Calculated properties

The neutral selenium vacancy (V_Se) (site 2 of 2) in Cr1 Rb1 Se2 (No. 160) (28-atom cell) was studied in DFT (PBEsol), where its cell spin magnetic moment equals 23 μB and its largest atomic spin magnetic moment equals 3.094 μB.
Se substituting for Br in Cs4Cl3Br (Pm-3m) (1 in 4) was studied in RS-DDH, where its cell spin magnetic moment equals 1 μB and its largest atomic spin magnetic moment equals 0.513 μB.
A zinc dopant on a tungsten site (Zn_W) in 2H-WS2 (1 in 8) was studied in vdW-DF-cx (remark: doubtful), where its cell spin magnetic moment equals 0.233 μB and its largest atomic spin magnetic moment equals 0.035 μB.
Bi substituting for Ti (3-fold site) in Ti2Mo2S7Te (P3m1) (1 in 8) was studied in r2SCAN+D3(BJ) (remark: doubtful), where its cell spin magnetic moment equals 1.27 μB.
Cl substituting for F in FrRhF6 (R-3) (1 in 18) was studied in SCAN+rVV10, where its cell spin magnetic moment equals 6 μB and its largest atomic spin magnetic moment equals 1.238 μB.
A mercury dopant on an indium site (Hg_In) (site 1 of 4) in Al3 As6 In4 P1 (No. 160) (1 in 12) was studied in DFT-LDA (remark: doubtful), where its cell spin magnetic moment equals 0.052 μB and its largest atomic spin magnetic moment equals 0.006 μB.
Within WC, a niobium dopant on a calcium site (Nb_Ca) in triclinic CaGe2O5 (25% Nb) (remark: doubtful: the moment doesn't fit the electron count, so bands are partly filled on this k-mesh) is found to have a cell spin magnetic moment of 2.031 μB and a largest atomic spin magnetic moment of 1.411 μB.
A neutral niobium-on-bismuth antisite defect (Nb_Bi) in Bi1 Nb1 O4 (No. 88) (24-atom cell) was studied in TM, where its cell spin magnetic moment equals 1.999 μB and its largest atomic spin magnetic moment equals 1.362 μB.
A neutral O vacancy (site 3 of 4) in BaLaNiBiO6 (Cm) (30-atom cell) was studied in r2SCAN meta-GGA (remark: doubtful: the cells may be in different spin or electronic states, so their differences needn't come from the stated change), where its cell spin magnetic moment equals 6 μB.
Ni substituting for V in MgVO3 (Cmcm) (1 in 6) was studied in r2SCAN meta-GGA, where its cell spin magnetic moment equals 7 μB and its largest atomic spin magnetic moment equals 1.856 μB.
Within DFT (PBEsol), Ti substituting for U in LiCaUF8 (I-4) (1 in 4) is found to have a cell spin magnetic moment of 2 μB and a largest atomic spin magnetic moment of 0.643 μB.
Within mBEEF, a selenium dopant on a bromine site (Se_Br) in Br1 Cl3 Pd1 Tl2 (No. 38) (1 in 4) is found to have a cell spin magnetic moment of 1 μB and a largest atomic spin magnetic moment of 0.444 μB.
A nitrogen dopant on a carbon site (N_C) in C2 Si1 Ti1 (No. 115) (1 in 16) was studied in r2SCAN meta-GGA (remark: doubtful), where its cell spin magnetic moment equals 0.244 μB and its largest atomic spin magnetic moment equals 0.027 μB.
Within DFT (PBEsol), a neutral Mn-on-Al antisite (site 2 of 2) in MnRu5Al4 (P4/mmm) (40-atom cell) (remark: doubtful) is found to have a cell spin magnetic moment of 11.04 μB.
Within DFT (PBEsol), a bromine dopant on an oxygen site (Br_O) (2-fold site) in YC3O6H3 (No. 160) (1 in 12) is found to have a cell spin magnetic moment of 1 μB and a largest atomic spin magnetic moment of 0.168 μB.
Within r2SCAN meta-GGA, a neutral interstitial hydrogen atom (H_i) in ordered WS1.5Se0.5 (No. 156) (24-atom cell) (remark: doubtful) is found to have a cell spin magnetic moment of 0.310 μB and a largest atomic spin magnetic moment of 0.054 μB.
An iron dopant on a copper site (Fe_Cu) in 3R β-CuCNS (No. 160) (1 in 8) was studied in AM05, where its cell spin magnetic moment equals 3 μB and its largest atomic spin magnetic moment equals 2.617 μB.
Within B1WC, the neutral germanium vacancy (V_Ge) (site 2 of 2) in 4H-GeC (No. 186) (32-atom cell) (remark: doubtful) is found to have a cell spin magnetic moment of 0.500 μB and a largest atomic spin magnetic moment of 0.362 μB.
Within DFT (PBEsol), a sulfur dopant on a fluorine site (S_F) in Ag1 Au1 F6 (No. 149) (1 in 18) is found to have a cell spin magnetic moment of 1 μB and a largest atomic spin magnetic moment of 0.612 μB.
A ruthenium dopant on a zirconium site (Ru_Zr) in O2 Zr1 (No. 137) (1 in 16) was studied in vdW-DF-cx, where its cell spin magnetic moment equals 2 μB and its largest atomic spin magnetic moment equals 1.361 μB.
Within r2SCAN meta-GGA, a phosphorus dopant on a sulfur site (P_S) in F1 O4 Rb1 S1 (No. 2) (25% P) is found to have a cell spin magnetic moment of 1 μB and a largest atomic spin magnetic moment of 0.365 μB.
Within r2SCAN meta-GGA, a manganese dopant on a cobalt site (Mn_Co) in Au1 Co1 K2 O4 (No. 6) (1 in 4) is found to have a cell spin magnetic moment of 10 μB and a largest atomic spin magnetic moment of 3.290 μB.
Within r2SCAN meta-GGA, Ru substituting for Cu in CuPN2 (I-42d) (6.25% Ru) is found to have a cell spin magnetic moment of 1 μB and a largest atomic spin magnetic moment of 0.621 μB.
Within r2SCAN meta-GGA, Mn substituting for Zn in ilmenite-type ZnGeO3 (R-3) (1 in 8) is found to have a cell spin magnetic moment of 5 μB and a largest atomic spin magnetic moment of 4.293 μB.